According to r2SCAN+rVV10, a rearranged form of bare C54-TiSi$_{2}$(001), after adsorbing 5.1 Br per nm² (1.57 nm² cell) (remark: a rebuilt layer, which a real surface needn't reach) has a mean Bader charge before modification of surface Ti bonded to 1 Br of the added atoms of 1.25 e, a mean net atomic charge (Bader) after modification, surface Ti with 1 added Br neighbors of 1.40 e, an initial average length of the back bonds to silicon and titanium left intact by the modification, for surface titanium that binds 1 of the introduced bromine atoms of 2.634 Å and a post-modification mean length of intact back-bonds to Si and Ti at surface Ti sites with 1 added Br of 2.755 Å. At the r2SCAN+rVV10 level, Ge(100)-(2×1), with one OH and one H on each dimer, and every OH on the same side of the row, after replacing 0.8 OH per nm² by F (1.28 nm² cell) shows a mean Bader charge before modification of surface Ge bonded to 1 F of the added atoms of 0.65 e, a mean net atomic charge (Bader) after modification, surface Ge with 1 added F neighbors of 0.66 e, a starting mean length of the surviving Ge–Ge back bonds at surface Ge to which 1 added F will be bonded of 2.469 Å and an average length of the unbroken Ge–Ge back bonds after surface modification, for surface Ge atoms with 1 added F attached of 2.468 Å. At the r2SCAN+rVV10 level, α-quartz SiO2(10-10) with 7.6 vicinal silanols per nm², after replacing 7.6 OH per nm² by F (1.31 nm² cell) shows a mean Bader charge before modification of surface Si bonded to 1 F of the added atoms of 3.36 e, a mean net atomic charge (Bader) after modification, surface Si with 1 added F neighbors of 3.37 e, a mean d(Si–O) of intact back bonds, pre-modification, surface Si receiving 1 added F of 1.616 Å and a mean bond distance from surface Si carrying 1 added F to its back-bonded O neighbours, intact bonds, after modification of 1.610 Å. At the r2SCAN+rVV10 level, initially clean m-ZrO$_{2}$(001) with 8.4 HCl/nm² adsorbed (rearranged structure) (1.07 nm² cell) (remark: a rebuilt layer, which a real surface needn't reach) shows a pre-modification mean Bader charge, lifted surface Zr bonded to 4 added Cl of 2.61 e, an average Bader atomic charge after the modification, for lifted surface Zr bonded to 4 of the added Cl of 2.51 e, an average length of the intact Zr–O back bonds before surface modification (lifted surface Zr bonded to 4 added Cl) of 1.976 Å and a mean intact Zr–O back-bond length after modification for a raised surface Zr atom bound to 4 added Cl of 2.175 Å. At the r2SCAN+rVV10 level, S-covered ZrN(100) at a coverage of 2.4 S atoms/nm², starting from the clean surface (0.84 nm² cell) shows a mean Bader charge before modification of surface Zr bonded to 1 S of the added atoms of 1.99 e, a mean net atomic charge (Bader) after modification, surface Zr with 1 added S neighbors of 2.13 e, a mean d(Zr–N) of intact back bonds, pre-modification, surface Zr receiving 1 added S of 2.268 Å and a mean bond distance from surface Zr carrying 1 added S to its back-bonded N neighbours, intact bonds, after modification of 2.339 Å. According to r2SCAN+rVV10, Rh(100) + 7.0 F/nm² (adsorbed on the bare surface) (1.15 nm² cell) (remark: its electronic state is in doubt) has a mean Bader charge before modification of surface Rh bonded to 1 F of the added atoms of -0.04 e, a mean net atomic charge (Bader) after modification, surface Rh with 1 added F neighbors of 0.26 e, a starting mean length of the surviving Rh–Rh back bonds at surface Rh to which 1 added F will be bonded of 2.650 Å and an average length of the unbroken Rh–Rh back bonds after surface modification, for surface Rh atoms with 1 added F attached of 2.663 Å. According to r2SCAN+rVV10, W(110) + 14.2 S/nm² (adsorbed on the bare surface) (0.85 nm² cell) (remark: a rebuilt layer, which a real surface needn't reach) has a pre-modification mean Bader charge, lifted surface W bonded to 4 added S of -0.07 e and an average Bader atomic charge after the modification, for lifted surface W bonded to 4 of the added S of 1.77 e. At the r2SCAN+rVV10 level, 4H-SiC(000-1), with one H on each top C atom, after adsorbing 24.4 O per nm² (0.98 nm² cell) (remark: a rebuilt layer, which a real surface needn't reach; on the hexagonally stacked one of this polytype's two terraces) shows a pre-modification mean Bader charge, lifted surface C bonded to 1 added O of -2.19 e and an average Bader atomic charge after the modification, for lifted surface C bonded to 1 of the added O of 0.82 e. At the r2SCAN+rVV10 level, HF-treated Al$_{2}$O$_{3}$(1$\bar{1}$02) (alpha phase, bare before treatment, 4.1 molecules adsorbed per nm²) (1.22 nm² cell) shows a mean Bader charge before modification of surface O bonded to 1 H of the added atoms of -1.70 e, a mean net atomic charge (Bader) after modification, surface O with 1 added H neighbors of -1.54 e, a mean d(O–Al) of intact back bonds, pre-modification, surface O receiving 1 added H of 1.845 Å and a mean bond distance from surface O carrying 1 added H to its back-bonded Al neighbours, intact bonds, after modification of 1.975 Å.